Calculated properties

Within HSE06, C7H12Cl3CuNO in P-1 is found to have a calculated minimum direct band gap of 3.44 eV.
CaPtAu2 in P4/mmm was studied in r2SCAN, where its mean atomic volume equals 18.3 Å^3/atom.
tetragonal NaPuMoO$_{4}$(SeO$_{4}$) in No. 82 was studied in r2SCAN, where its conduction-band effective mass equals 2.30 m0.
Within r2SCAN, Ca4Th3PuN8 in R-3m is found to have a formation energy from the elements of -1.57 eV atom⁻¹.